Calculated properties

We ran r2SCAN meta-GGA on O-deficient site (V_O) with added S close to the a-HfO$_{2}$/a-InGa$_{3}$Zn$_{2}$O$_{8}$ interface (d$_{int}$ = 0.7 Å (in a-InGa$_{3}$Zn$_{2}$O$_{8}$, from interface #1)) (remark: one site in one model; the glass itself may hold the carrier; includes a wider rearrangement of the stack; the same calculation in HSE06 missed its lab check) and found that its +4/0 trap level above the valence band edge of amorphous InGa$_{3}$Zn$_{2}$O$_{8}$ is 1.44 eV.

We ran r2SCAN ΔSCF on r2SCAN+rVV10 geometries on a C atom (in a molecule with no bond to the surface; bonded to 3 H and C) of intact adsorbed BuSH on (101) surface of α-cristobalite SiO$_{2}$ with a single-silanol density of 4.9 nm⁻² (adsorbed at a surface density of 0.61 × 10¹⁴ per cm²) (remark: its lab check passed, but had no case like this) and found that its C 1s core-electron binding energy (CEBE) from the adsorbate-free substrate's vacuum level on a scale anchored to one measured line is 289.94 eV.

We ran rev-vdW-DF2 on Hf in place of one Ru atom 2.2 Å below the Ru/Si-terminated CsCl-type RuSi(110) surface and found that its height of Hf relative to the top atomic plane of the clean surface is -1.86 angstrom, its Hf off-centering distance is 0.35 angstrom, its nearest Hf–Ru separation is 2.58 angstrom, its nearest Hf–Si separation is 2.68 angstrom, its Bader effective charge of Hf is 1.36 e and its maximum host-atom displacement is 0.48 angstrom.

We ran r2SCAN with semicore states on an In atom (bonded to 5 O at 2.05 to 2.44 Å) in amorphous form of In$_{2}$O$_{3}$ (quenched, defect-free, sample ID 4) (remark: such values missed their lab check, which had only other elements; a learned potential made the glass) and found that its ¹¹⁵In C_Q is 157 MHz.

When V$_{2}$GaC MAX phase is calculated with RPBE + Boltzmann transport (remark: the same calculation in r2SCAN missed its lab check), the a-axis phonon-limited resistivity at 673 K is 45.6 μΩ-cm, the electrical resistivity due to phonon scattering at 673 K, current along c is 95.2 μΩ-cm and the directionally averaged electron-phonon resistivity at 673 K is 55.2 μΩ-cm.

When an In atom (with a share of the trapped electrons; neighbours O at 2.15, 2.15, 2.16, 2.30 and 2.44 Å; nearest metal In at 3.12 Å; 4.74 Å from the defect) at interstitial H (charge -1; as a hydroxyl; nearest metals In at 2.6 Å, In at 2.6 Å, In at 3.2 Å, Ga at 3.2 Å and In at 3.3 Å) in In-Ga-O in the amorphous phase (In:Ga at. ratio 3:1) is calculated with LAK on r2SCAN geometries (remark: such values missed their lab check, which had only other elements; a learned potential made the glass; it may ionize in a larger cell; metals trap two of the electrons, and in HSE06 such forms are almost never as stable as charge +1; the sign means little, as η is near 1), the ¹¹⁵In C_Q is -94 MHz and the quadrupolar asymmetry parameter η$_{Q}$ is 0.67.

We ran HSE06 hybrid DFT on an adatom of H on free-standing monolayer WS2 (2H) under 2% biaxial compression (remark: such sites, shapes and spins missed their lab check) and found that its h_H above the outer atomic plane (q = 0) is 1.10 angstrom, its q$_{Bader}$(H), charge state 0 is 0.02 e, its total magnetic moment (spin only) in charge state -1 is 0.0 μ_B, its shortest H–S interatomic distance at charge -1 is 1.43 angstrom, its h_H above the outer atomic plane (q = -1) is 1.14 angstrom and its q$_{Bader}$(H), charge state -1 is -0.07 e.

We ran r2SCAN meta-GGA on the positive Frank partial dislocation in BN (boron nitride) (F$\bar{4}$3m, cubic) (partial with b = 1/3⟨111⟩ bounding a (111) stacking fault, ξ ∥ ⟨110⟩, lowest-energy core of those found, dipole supercell with cores 12 Å apart) (remark: not checked against measurements; the cell has little or no gap, so it may not be converged) and found that its θ$_{min}$ at the N core is 89 ° and its widest bond angle at the nitrogen core is 139 °.

When the 14 Zn atoms in amorphous In-Ga-Zn-O (In:Ga:Zn = 3:1:1) (quenched, defect-free, sample ID 2) is calculated with r2SCAN meta-GGA (remark: not checked against measurements; a learned potential made the glass), the mean Zn 1s core-level binding-energy shift in the initial-state approximation for the 9 sites bonded to 4 O, with respect to the mean of all Zn sites is 0.03 eV and the mean Zn 1s core-level binding-energy shift in the initial-state approximation for the 5 sites bonded to 5 O, with respect to the mean of all Zn sites is -0.05 eV.

When a surface Hf atom (bonded to 6 O, and to O of the adsorbate; 3.2 Å below the adsorbate-free surface's top heavy atom) beside intact adsorbed acetylacetone (enol) on amorphous HfO$_{2}$ with 6.7 OH groups/nm² (adsorbed at a surface density of 0.84 × 10¹⁴ per cm²) is calculated with HSE06 ΔSCF on r2SCAN+rVV10 geometries (remark: its lab check passed, but had no case like this; one small patch, and a learned potential made the glass; less sure for a transition metal in a compound), the Hf 4f7/2 chemical shift referenced to the substrate's own Hf 4f7/2 line is 0.34 eV.

When the A-type step on the (111) surface of NiSi$_{2}$ (nickel disilicide) (CaF2-type, unreconstructed vicinal (112), 8.8 Å wide terraces terminated by a complete Si-Ni-Si trilayer, monolayer-high step, lowest-energy edge (PBEsol, midpoint of the chemical potential range), stoichiometric, least coordinated atom Si (CN = 5), at the Si site with CN = 5 within 2.80 Å) is calculated with DFT (PBEsol), the displacement Δz from the ideal bulk site along the outward normal of the vicinal surface is -0.08 angstrom and the average bond length change relative to bulk is -2.6 %.

When Mo(NH$_{3}$)Cl$_{3}$(ad) → Mo(NH$_{2}$)Cl$_{3}$(ad) + H(ad) on β-Mo$_{2}$N(001) (Mo/N-terminated) is calculated with r2SCAN+rVV10//rev-vdW-DF2 (remark: this method puts whole depositions too far uphill; may include the slab's own magnetism), the energy change of the surface reaction, each species adsorbed on its own is -0.99 eV.

When an O atom (bonded to 1 In, 1 Ga and 2 Zn; 2.77 Å from the defect) at an O vacancy (charge 0; the missing O was bonded to 3 Ga; nearest metals Ga at 1.7 Å, Ga at 1.9 Å, Ga at 2.4 Å, Ga at 2.8 Å and Zn at 3.3 Å) in melt-quenched amorphous InGaZnO$_{4}$ (quench rate 3 K/ps) is calculated with LAK on r2SCAN geometries (remark: such values missed their lab check; a learned potential made the glass), the nuclear quadrupole coupling constant C_Q of ¹⁷O is -3.82 MHz.

When the elementary step CH$_{2}$NH$_{2}$* + * → CH$_{2}$* + NH$_{2}$* on Mo(110) is calculated with harmonic transition-state theory on RPBE//rev-vdW-DF2, the 200 °C forward rate constant, log10(k/s⁻¹) is 5.5, the 300 °C forward rate constant, log10(k/s⁻¹) is 6.9, the 400 °C forward rate constant, log10(k/s⁻¹) is 7.8 and the log10(k$_{rev}$/s⁻¹) at 300 °C, per site at unit coverages is -2.5.

When tricarbonyl(trimethylenemethane)ruthenium adsorbed on a full inhibitor layer of 3-hexyne (bound by hexyne → C6H9* + ½ H2; 3.4 per nm²) on bare Co(0001) slab (slab cell with a surface area of 1.47 nm²) is calculated with r2SCAN+rVV10, the d(C_mol···H_inh), shortest is 2.70 angstrom, the Δz of the precursor's Ru from the undisturbed layer's top heavy atom, positive above it is 2.7 angstrom and the net Bader charge of the adsorbed molecule is -0.02 e.

We ran r2SCAN meta-GGA on an unsupported 0.74-nm-thick nanosheet with (10$\bar{1}$0) faces, made of VSi$_{2}$ (vanadium disilicide) (P6$_{2}$22, hexagonal) (11-layer slab, Si-terminated on both sides, outermost Si–Si interlayer spacing 0.64 Å before relaxation, transport along [1$\bar{2}$10] at 300 K, projected onto atomic spheres) and found that its ballistic conductance projected onto layer 7 from the top (Si), normalised to the total is 1.1 %, its ballistic conductance projected onto layer 8 from the top (Si), normalised to the total is 1.5 %, its ballistic conductance projected onto layer 9 from the top (V), normalised to the total is 32.8 %, its ballistic conductance projected onto layer 10 from the top (Si), normalised to the total is 1.5 % and its ballistic conductance projected onto layer 11 from the top (Si), normalised to the total is 8.3 %.